Calculated properties

Formula; Symmetry; System; Theory; Remark; Result
Ge (germanium); -; Cr interstitial defect, at the measured lattice, charge +1, spin 5/2, about Td symmetry, nucleus: Cr with 10 Ge at 2.57 to 2.86 Å, part of the defect and with the most spin; HSE; "transition-metal guests' couplings missed their lab check; the orbital term is left out, and may be large"; "A_iso(⁵³Cr) 19.3 MHz; b(⁵³Cr) (hyperfine convention A∥ = a_iso + 2b) 0.00 MHz"
quartz (silicon dioxide); P3_221; complex of a C-for-O substitution and an O vacancy, net spin 0 μB at charge +2 and 1 μB at charge +1; DD-r²SCAN; an unsure charge correction; "ΔQ (+2/+1) 2.35 amu^½ Å; maximum atomic displacement between charge states +2 and +1 0.24 angstrom"
bare alpha-Al2O3 (0001); -; N atom (bonded to H and 2 C, and to Al of the surface) of intact adsorbed HNEtMe, coverage 0.73 per nm²; PBEsol ΔSCF on r²SCAN+rVV10 geometries; -; E_B(N 1s) (adsorbate-free surface E_vac = 0, calibrated to one experimental line) 406.14 eV
substitutional Ga on an As site near the Al2O3/GaAs(001) interface with As-terminated GaAs; -; 9.4 Å into the GaAs from interface 2, the lower As-terminated (001) face of GaAs against Al2O3, at a site bonded to 4 Ga; HSE; "one site in one model; one charge is only metastable; not converged with the cell's size; this method missed its lab check"; "(+1/0) charge transition level above the a-Al2O3 VBM 3.69 eV; trap level (+1/0) below E_C of a-Al2O3 1.75 eV"
clean GaN(10-10); -; "surface Ga atom (bonded to 3 N, and to Cl of the adsorbate; 0.1 Å below the adsorbate-free surface's top heavy atom; one of 2 alike) beside reacted Si2Cl6 (split into Cl4Si2 (on Ga and N) and 2 × Cl (on Ga)), coverage 1.01 per nm²"; r²SCAN ΔSCF on r²SCAN+rVV10 geometries; "its lab check passed, but had no case like this; its calibration, in a metal, may not carry over; other products may be lower"; E_B(Ga 2p3/2) (adsorbate-free surface E_vac = 0, calibrated to one experimental line) 1122.81 eV
Na-Y co-doped h-BN-like ZnO (4.17% Na, 4.17% Y of cation sites), constrained to be planar; -; stress-free, one quasi-random Zn44Na2Y2O48 cell; HSE06 on r²SCAN+rVV10 geometries; not checked against measurements; energy relative to the wurtzite-type (B4) structure 106.5 meV per formula unit
Cl-covered monoclinic HfO2(-111) with 2.3 terminal (on-top) and 6.9 bridging Cl per nm²; -; one impact of a neutral 15 eV Ar atom, incident along the normal, aimed at a point 0.1 Å from the highest atom, which is Cl, on a line that passes 0.07 Å from Cl 2.1 Å above the top and 0.70 Å from Hf 0.2 Å below the top, slab at 0 K, at the moment of the greatest force on the projectile; PBEsol on r²SCAN geometries; "not checked against measurements; one trajectory, not a mean"; E_pot relative to the resting slab plus the isolated projectile 7.31 eV
the aqueous cleavage of the Al-N bond of AlF2(H2O)-NHAl(OH)2(H2O) (a cluster model of AlN) by H3PO4; -; 3 further explicit waters, etchant at 1 mol/L, a path on which the metal first binds the new group; r²SCAN-D4/SMD//B3LYP-D4; "this method missed its lab check; no saddle was found, so a constrained structure stands in for it; includes the metal's uptake of water; the metal may hold too few waters; forms with a further bridge, which can be much lower, were left out"; ΔG‡(TS2) with respect to the separated reactants for Al–N bond scission at 25 °C -3.8 kJ/mol